First-principles data

Sn2Zn2CaBa (P-3m1) | r2SCAN | DOS at EF with SOC: 0.10 per eV per atom
MgMn2Au9 (P4/mmm) | r2SCAN | DOS at EF with SOC: 0.37 per eV per atom
Ir7Fe (Fm-3m) | r2SCAN | DOS at EF with SOC: 0.74 per eV per atom | E_coh with spin-orbit coupling: 6.24 eV atom⁻¹
PdPt6B3 (P1) | r2SCAN | DOS at EF with SOC: 0.38 per eV per atom
Ir3MnLa2P4 (P-4m2) | r2SCAN | DOS at EF with SOC: 0.33 per eV per atom | E_coh with spin-orbit coupling: 5.48 eV atom⁻¹
Sn4Ni2EuCe (Amm2) | r2SCAN | DOS at EF with SOC: 0.67 per eV per atom
Sn2GaPt9 (P4/mmm) | r2SCAN | DOS at EF with SOC: 0.44 per eV per atom
Ir7Rh3 (C2/m) | r2SCAN | DOS at EF with SOC: 0.98 per eV per atom | E_coh with spin-orbit coupling: 6.08 eV atom⁻¹